Simulation summary

Ti4InSiC2 (#187)
functional: r2SCAN
E_form: -0.9 eV/atom